Relaxed structures from a DFT study of S on Zn's site at the S core of the 30° Shockley partial in ZnS (F-43m)

They can include metastable forms and reference structures, such as a clean host or a free molecule. Learned potentials proposed many of the starting structures, and made any amorphous part.

The defect in the dipole's cell (S289Zn287, charge -2), relaxed in r2SCAN:
576
Lattice="20.4859 -18.6917 0.9476 19.2474 18.6917 -1.1336 0 0 15.2456" pbc="T T T"
S 10.46 8.926 -0.547
Zn 12.673 9.68 -0.454
Zn 25.915 9.803 -0.532
S 12.691 12.042 -0.455
S 25.909 12.083 -0.493
S 14.935 5.825 -0.391
S 21.569 5.839 -0.358
Zn 17.13 6.595 -0.357
Zn 23.747 6.656 -0.421
S 17.114 8.934 -0.392
S 23.725 8.962 -0.439
Zn 19.318 9.725 -0.39
S 19.317 12.052 -0.368
Zn 14.914 12.802 -0.383
Zn 21.537 12.867 -0.408
Zn 21.626 3.518 -0.274
S 21.524 15.182 -0.314
Zn 17.179 15.94 -0.293
S 24.031 -0.404 -0.074
Zn 19.614 0.394 -0.094
Zn 26.155 0.444 -0.102
S 15.393 -3.502 0.123
Zn 24.201 -2.743 0.113
S 28.747 -3.449 0.222
Zn 10.851 -2.728 0.217
S 13.257 -6.62 0.31
Zn 28.738 -5.84 0.312
Zn 8.865 -5.736 0.521
S 8.751 -3.508 0.501
Zn 30.987 -2.782 0.542
S 35.431 -3.542 0.633
Zn 4.544 -2.71 0.692
S 31.17 -0.403 0.806
S 37.742 -0.406 0.775
Zn 35.587 0.388 0.808
S 4.394 -0.373 1.001
Zn 2.295 0.425 0.989
S 35.734 2.718 0.982
Zn 4.835 3.505 1.129
Zn 31.47 3.607 1.11
Zn 9.079 0.398 1.156
S 31.454 5.894 1.172
Zn 29.251 0.631 1.318
S 9.357 2.736 1.317
S 29.256 2.872 1.349
Zn 7.127 6.577 1.274
S 11.579 5.787 1.43
Zn 27.03 6.707 1.354
S 27.021 8.996 1.364
Zn 24.836 12.911 1.405
Zn 11.601 3.396 1.498
S 24.864 5.861 1.483
Zn 13.781 6.557 1.502
Zn 20.449 6.624 1.544
S 13.786 8.918 1.46
S 20.427 8.949 1.516
Zn 15.995 9.69 1.509
Zn 22.626 9.765 1.468
S 16.008 12.035 1.524
S 22.62 12.077 1.497
Zn 18.226 12.824 1.539
S 16.141 2.719 1.617
S 22.748 2.72 1.641
Zn 18.319 3.496 1.64
Zn 24.894 3.554 1.559
S 18.26 5.831 1.556
S 18.238 15.159 1.613
Zn 20.468 15.962 1.589
S 14.146 -0.394 1.826
S 20.743 -0.397 1.824
S 27.326 -0.388 1.833
Zn 16.296 0.38 1.792
Zn 22.901 0.399 1.814
S 18.694 -3.5 1.98
S 25.36 -3.494 2.038
Zn 14.222 -2.722 2.008
Zn 20.871 -2.729 1.975
S 23.056 -15.922 2.05
Zn 18.703 -15.166 2.064
S 18.763 -12.833 2.126
S 25.374 -12.824 2.142
Zn 20.977 -12.051 2.108
S 20.99 -9.711 2.117
Zn 23.199 -8.951 2.132
Zn 16.584 -8.924 2.148
S 16.559 -6.608 2.113
S 23.19 -6.603 2.087
Zn 25.394 -5.853 2.13
Zn 18.742 -5.828 2.072
S 12.084 -3.523 2.126
Zn 27.566 -2.757 2.09
Zn 14.413 -12.023 2.2
S 14.394 -9.719 2.22
S 27.625 -9.739 2.206
S 29.848 -6.611 2.237
Zn 12.128 -5.808 2.213
Zn 29.839 -8.99 2.292
Zn 9.976 -8.911 2.371
S 9.958 -6.631 2.405
Zn 32.075 -5.888 2.393
Zn 7.836 -2.709 2.433
S 32.104 -3.522 2.452
Zn 34.349 -2.773 2.541
S 5.576 -3.48 2.637
S 34.466 -0.423 2.705
Zn 32.343 0.427 2.735
Zn 38.819 0.404 2.709
Zn 5.657 0.372 2.819
S 1.228 -0.389 2.888
S 7.785 -0.403 2.936
Zn 34.693 3.533 2.897
S 5.926 2.743 3.038
S 32.478 2.733 2.999
Zn 30.357 6.684 3.091
Zn 8.19 3.443 3.188
S 8.221 5.824 3.203
S 28.15 5.926 3.248
Zn 28.121 3.648 3.267
Zn 10.449 6.542 3.32
S 10.458 8.923 3.265
Zn 25.916 9.793 3.277
S 25.901 12.088 3.316
S 12.789 2.684 3.433
S 14.926 5.816 3.419
Zn 23.747 6.657 3.39
S 17.112 8.931 3.419
S 23.725 8.967 3.371
Zn 12.672 9.677 3.359
Zn 19.317 9.723 3.421
S 12.689 12.039 3.357
S 19.32 12.054 3.442
Zn 14.912 12.799 3.429
Zn 21.537 12.86 3.408
S 26.014 2.745 3.47
Zn 14.969 3.464 3.502
Zn 21.626 3.518 3.537
S 21.569 5.84 3.453
Zn 17.123 6.591 3.454
S 21.543 15.184 3.486
Zn 17.171 15.938 3.524
S 10.922 -0.501 3.628
S 19.458 2.721 3.557
S 17.448 -0.392 3.709
S 24.032 -0.405 3.735
Zn 19.608 0.392 3.71
Zn 26.155 0.443 3.708
Zn 12.99 0.33 3.754
S 15.387 -3.504 3.916
S 22.013 -3.503 3.893
Zn 17.55 -2.721 3.871
Zn 24.202 -2.745 3.924
S 19.758 -15.95 3.971
Zn 21.99 -15.16 3.961
S 22.058 -12.817 4.019
Zn 24.286 -12.065 4.048
Zn 17.686 -12.044 4.038
S 17.686 -9.719 4.05
S 24.305 -9.71 4.047
Zn 19.885 -8.938 4.022
S 19.867 -6.606 3.981
Zn 15.431 -5.818 4.016
Zn 22.061 -5.843 3.986
S 28.747 -3.448 4.034
S 15.48 -12.841 4.095
Zn 26.523 -8.967 4.104
Zn 13.285 -8.928 4.131
S 13.263 -6.631 4.104
S 26.526 -6.598 4.051
Zn 28.737 -5.839 4.126
Zn 11.006 -2.72 4.087
S 11.092 -9.718 4.257
Zn 8.868 -5.818 4.32
S 8.836 -3.537 4.394
S 35.426 -3.545 4.446
Zn 30.986 -2.781 4.355
Zn 4.532 -2.704 4.551
S 31.17 -0.403 4.62
S 37.726 -0.41 4.604
Zn 35.575 0.391 4.629
S 4.54 -0.371 4.742
Zn 9.139 0.299 4.8
Zn 2.395 0.407 4.768
S 35.732 2.721 4.798
Zn 4.843 3.493 4.946
Zn 31.47 3.601 4.921
S 31.455 5.888 4.98
Zn 29.248 0.629 5.13
S 9.342 2.681 5.086
Zn 7.124 6.583 5.104
S 29.254 2.87 5.16
S 11.573 5.768 5.24
Zn 27.03 6.704 5.165
S 27.02 8.995 5.174
Zn 24.832 12.887 5.243
Zn 11.58 3.37 5.298
S 24.864 5.861 5.293
Zn 13.774 6.547 5.314
S 13.784 8.91 5.271
S 20.424 8.948 5.327
Zn 15.993 9.687 5.321
Zn 22.623 9.758 5.284
S 16.01 12.034 5.334
S 22.617 12.072 5.312
S 16.141 2.717 5.424
Zn 18.318 3.497 5.45
Zn 24.895 3.554 5.37
S 18.258 5.831 5.366
Zn 20.446 6.623 5.356
Zn 18.229 12.824 5.352
S 18.253 15.161 5.419
Zn 20.484 15.964 5.404
S 22.75 2.721 5.45
S 14.185 -0.406 5.649
S 20.744 -0.396 5.627
S 27.323 -0.389 5.644
Zn 16.323 0.38 5.606
Zn 22.902 0.399 5.621
S 18.694 -3.5 5.783
Zn 14.255 -2.727 5.824
Zn 20.871 -2.728 5.783
S 23.074 -15.938 5.86
Zn 18.701 -15.164 5.885
S 18.76 -12.831 5.942
Zn 20.975 -12.049 5.928
S 20.987 -9.71 5.933
S 16.56 -6.609 5.92
S 23.188 -6.603 5.902
Zn 25.392 -5.855 5.947
Zn 18.742 -5.827 5.88
S 25.358 -3.495 5.851
Zn 27.563 -2.758 5.903
S 25.377 -12.835 5.957
Zn 14.413 -12.027 6.01
S 14.395 -9.724 6.028
S 27.624 -9.737 6.023
Zn 23.198 -8.952 5.95
Zn 16.584 -8.926 5.957
S 29.848 -6.614 6.049
Zn 12.155 -5.856 6.025
S 12.128 -3.573 5.962
Zn 29.84 -8.993 6.107
Zn 9.981 -8.934 6.175
S 9.969 -6.649 6.2
Zn 32.074 -5.89 6.205
S 32.102 -3.523 6.264
Zn 7.804 -2.706 6.331
Zn 34.346 -2.774 6.354
S 5.574 -3.499 6.456
S 7.833 -0.403 6.548
S 34.46 -0.424 6.522
Zn 38.861 0.398 6.506
Zn 5.704 0.373 6.646
Zn 32.339 0.429 6.552
S 1.283 -0.387 6.664
Zn 34.69 3.536 6.713
S 32.476 2.735 6.814
S 5.943 2.735 6.852
Zn 30.358 6.672 6.9
Zn 8.217 3.413 6.987
S 8.229 5.801 7.011
Zn 28.12 3.645 7.078
S 28.148 5.923 7.058
Zn 10.453 6.531 7.133
S 10.46 8.916 7.075
Zn 25.916 9.784 7.097
S 25.903 12.077 7.138
S 12.788 2.674 7.234
S 14.925 5.812 7.23
Zn 23.747 6.655 7.202
S 17.11 8.93 7.23
S 23.723 8.963 7.185
Zn 12.671 9.673 7.17
Zn 19.315 9.723 7.235
S 12.691 12.037 7.167
Zn 14.914 12.798 7.24
Zn 21.538 12.859 7.233
S 26.013 2.743 7.281
Zn 14.967 3.459 7.309
Zn 21.629 3.519 7.348
S 21.57 5.841 7.263
Zn 17.12 6.589 7.265
S 19.32 12.052 7.254
S 21.548 15.181 7.297
Zn 17.181 15.939 7.332
S 10.961 -0.543 7.423
S 19.462 2.723 7.366
S 17.475 -0.393 7.519
S 24.028 -0.404 7.547
Zn 19.628 0.396 7.52
Zn 26.152 0.442 7.52
Zn 13.008 0.323 7.56
S 15.409 -3.513 7.729
S 22.008 -3.5 7.705
Zn 17.565 -2.721 7.683
Zn 24.198 -2.744 7.736
S 19.773 -15.954 7.781
Zn 22.008 -15.172 7.776
S 22.064 -12.826 7.83
Zn 19.879 -8.935 7.836
S 19.861 -6.601 7.795
Zn 15.438 -5.826 7.829
Zn 22.056 -5.84 7.798
S 28.745 -3.451 7.846
S 15.475 -12.838 7.912
Zn 24.294 -12.078 7.868
Zn 17.68 -12.04 7.852
S 17.68 -9.714 7.865
S 24.306 -9.72 7.861
Zn 26.525 -8.977 7.927
Zn 13.289 -8.944 7.945
S 13.275 -6.65 7.922
S 26.525 -6.605 7.866
Zn 28.735 -5.842 7.938
Zn 11.023 -2.748 7.912
S 11.095 -9.732 8.061
Zn 8.878 -5.856 8.133
S 8.863 -3.584 8.175
Zn 30.984 -2.783 8.167
S 35.433 -3.545 8.255
Zn 4.541 -2.7 8.401
S 31.166 -0.404 8.433
S 37.748 -0.409 8.4
Zn 35.592 0.389 8.434
S 4.561 -0.373 8.538
Zn 9.162 0.274 8.525
Zn 2.422 0.401 8.57
S 35.736 2.719 8.607
Zn 31.467 3.607 8.736
Zn 4.876 3.47 8.78
S 31.45 5.894 8.798
Zn 29.246 0.63 8.943
S 9.364 2.652 8.885
Zn 7.146 6.54 8.934
S 29.253 2.871 8.973
Zn 27.028 6.7 8.978
S 27.019 8.987 8.989
Zn 11.594 3.357 9.111
S 11.578 5.761 9.051
S 24.862 5.857 9.104
Zn 13.774 6.547 9.126
S 13.785 8.91 9.082
S 20.424 8.947 9.139
Zn 15.993 9.688 9.133
Zn 22.623 9.757 9.101
S 16.01 12.034 9.145
S 22.614 12.067 9.129
Zn 24.834 12.887 9.083
S 16.15 2.723 9.231
Zn 24.894 3.551 9.182
S 18.261 5.834 9.175
Zn 20.449 6.624 9.168
Zn 18.23 12.825 9.166
S 18.255 15.161 9.228
Zn 20.492 15.961 9.223
S 22.748 2.72 9.263
Zn 18.324 3.501 9.258
S 14.232 -0.408 9.438
S 20.743 -0.395 9.447
Zn 16.358 0.39 9.412
Zn 22.901 0.398 9.437
S 27.321 -0.389 9.455
S 18.691 -3.496 9.606
Zn 14.273 -2.727 9.632
Zn 20.869 -2.727 9.599
S 23.093 -15.942 9.675
Zn 18.706 -15.167 9.691
Zn 20.974 -12.051 9.734
S 20.985 -9.711 9.741
S 16.554 -6.604 9.743
S 23.186 -6.602 9.711
Zn 18.737 -5.824 9.697
S 25.357 -3.495 9.662
Zn 27.562 -2.758 9.714
S 25.388 -12.852 9.772
S 18.76 -12.833 9.751
Zn 14.408 -12.021 9.828
S 27.63 -9.765 9.837
Zn 23.195 -8.95 9.757
Zn 16.578 -8.921 9.775
Zn 12.151 -5.864 9.838
Zn 25.39 -5.854 9.757
S 12.161 -3.585 9.765
S 14.389 -9.718 9.854
Zn 29.838 -8.999 9.916
S 29.848 -6.618 9.859
Zn 9.984 -8.954 9.984
S 9.983 -6.681 9.999
Zn 32.074 -5.891 10.015
S 32.104 -3.524 10.074
S 7.833 -0.511 10.143
Zn 7.839 -2.781 10.179
Zn 34.349 -2.774 10.162
S 5.567 -3.513 10.283
S 34.466 -0.424 10.325
Zn 38.871 0.396 10.311
Zn 32.343 0.429 10.36
S 1.293 -0.386 10.462
Zn 5.785 0.326 10.494
Zn 34.692 3.535 10.521
S 32.477 2.735 10.625
S 5.977 2.703 10.679
Zn 30.355 6.688 10.721
Zn 8.278 3.273 10.849
S 8.248 5.733 10.834
Zn 28.12 3.647 10.891
S 28.149 5.925 10.872
Zn 10.445 6.527 10.937
S 10.459 8.914 10.884
Zn 25.915 9.801 10.911
S 12.809 2.683 11.049
S 14.935 5.822 11.04
Zn 23.747 6.654 11.014
S 17.114 8.935 11.041
S 23.726 8.959 10.996
Zn 12.67 9.674 10.979
Zn 19.319 9.728 11.047
S 12.69 12.038 10.977
S 25.917 12.079 10.958
S 26.013 2.744 11.094
Zn 14.977 3.469 11.115
S 21.57 5.839 11.075
Zn 17.129 6.595 11.075
S 19.322 12.056 11.066
Zn 14.914 12.799 11.05
Zn 21.543 12.875 11.051
S 21.554 15.192 11.109
Zn 17.182 15.937 11.141
S 11.011 -0.513 11.181
S 19.46 2.723 11.179
Zn 21.627 3.518 11.16
Zn 13.06 0.309 11.331
Zn 19.619 0.395 11.341
Zn 26.153 0.443 11.333
S 17.462 -0.387 11.35
S 24.029 -0.404 11.36
S 22.01 -3.5 11.518
Zn 17.556 -2.716 11.504
Zn 24.199 -2.743 11.548
S 19.774 -15.955 11.589
Zn 22.007 -15.172 11.578
S 22.063 -12.824 11.635
Zn 19.88 -8.935 11.645
S 19.862 -6.602 11.606
Zn 22.057 -5.84 11.609
S 15.394 -3.498 11.563
S 15.476 -12.839 11.723
Zn 24.29 -12.07 11.664
Zn 17.681 -12.041 11.661
S 17.681 -9.715 11.676
S 24.306 -9.713 11.665
Zn 26.527 -8.975 11.726
S 26.526 -6.604 11.672
Zn 15.424 -5.813 11.65
Zn 28.736 -5.842 11.747
S 28.746 -3.451 11.656
Zn 10.956 -2.751 11.653
Zn 13.278 -8.92 11.769
S 13.258 -6.624 11.759
S 11.087 -9.716 11.891
Zn 8.896 -5.798 11.916
S 8.884 -3.586 12.009
Zn 30.986 -2.783 11.976
S 35.433 -3.544 12.065
S 31.169 -0.404 12.241
S 37.745 -0.409 12.201
Zn 35.59 0.388 12.24
Zn 4.601 -2.711 12.277
S 4.556 -0.356 12.38
Zn 2.418 0.397 12.38
S 35.736 2.718 12.416
Zn 4.855 3.492 12.548
Zn 31.469 3.608 12.546
S 31.452 5.896 12.61
Zn 7.144 6.554 12.705
Zn 29.25 0.631 12.754
S 9.468 2.651 12.783
S 29.255 2.872 12.784
Zn 27.03 6.707 12.79
S 27.022 8.993 12.801
Zn 11.634 3.442 12.917
S 11.601 5.817 12.862
S 24.865 5.859 12.917
Zn 13.8 6.574 12.935
S 13.793 8.93 12.893
S 20.424 8.944 12.95
Zn 16.002 9.698 12.944
Zn 22.622 9.762 12.907
S 22.618 12.063 12.937
Zn 24.828 12.974 12.871
S 7.788 -0.526 12.984
Zn 9.897 0.189 12.993
S 16.144 2.725 13.048
Zn 24.894 3.553 12.994
S 18.26 5.833 12.989
Zn 20.448 6.622 12.978
S 16.012 12.042 12.957
Zn 18.232 12.829 12.975
S 18.25 15.164 13.042
Zn 20.491 15.962 13.023
S 22.748 2.72 13.075
Zn 18.321 3.499 13.072
Zn 16.324 0.39 13.242
Zn 22.901 0.399 13.249
S 14.183 -0.392 13.288
S 20.743 -0.395 13.262
S 27.324 -0.388 13.267
S 18.693 -3.498 13.418
Zn 20.87 -2.728 13.411
S 23.081 -15.937 13.481
Zn 18.705 -15.167 13.498
Zn 20.976 -12.05 13.54
S 20.988 -9.71 13.55
S 23.188 -6.602 13.521
Zn 18.738 -5.826 13.508
S 25.359 -3.494 13.472
Zn 27.565 -2.757 13.524
Zn 14.236 -2.717 13.463
S 18.762 -12.834 13.559
S 25.383 -12.832 13.567
Zn 14.41 -12.019 13.638
S 27.63 -9.755 13.638
Zn 23.197 -8.95 13.565
Zn 16.58 -8.921 13.585
S 16.556 -6.604 13.553
Zn 25.393 -5.853 13.565
S 12.102 -3.518 13.6
S 14.39 -9.716 13.663
Zn 29.84 -8.996 13.724
S 29.849 -6.615 13.669
Zn 12.114 -5.805 13.665
Zn 9.975 -8.904 13.811
S 9.955 -6.631 13.845
Zn 32.075 -5.89 13.826
S 32.105 -3.523 13.884
Zn 34.35 -2.774 13.973
S 5.635 -3.478 14.111
S 34.468 -0.424 14.135
Zn 38.853 0.397 14.117
Zn 32.344 0.429 14.169
S 1.27 -0.381 14.275
Zn 34.693 3.534 14.331
Zn 5.583 0.462 14.373
S 32.478 2.735 14.434
S 5.94 2.782 14.471
Zn 30.355 6.692 14.53
Zn 8.243 3.39 14.593
S 8.234 5.799 14.632
Zn 28.121 3.649 14.702
S 28.15 5.927 14.684
Zn 10.45 6.543 14.75
S 12.802 2.713 14.871
S 26.014 2.745 14.905
Zn 14.985 3.474 14.938
S 19.458 2.722 14.992
S 7.467 -0.576 15.055
S 10.849 -0.405 15.1
S 17.456 -0.391 15.16
Zn 12.982 0.365 15.156
S 22.012 -3.501 15.329
Zn 17.554 -2.72 15.313
S 19.766 -15.954 15.399
Zn 21.997 -15.164 15.381
S 22.062 -12.818 15.444
S 19.866 -6.604 15.416
Zn 22.06 -5.841 15.419
S 15.48 -12.84 15.531
Zn 24.291 -12.07 15.47
Zn 17.684 -12.042 15.471
S 17.685 -9.717 15.485
S 24.307 -9.712 15.475
Zn 26.527 -8.973 15.531
Zn 19.883 -8.937 15.456
S 26.527 -6.602 15.482
Zn 15.426 -5.816 15.458
Zn 13.279 -8.917 15.574
S 11.088 -9.711 15.7
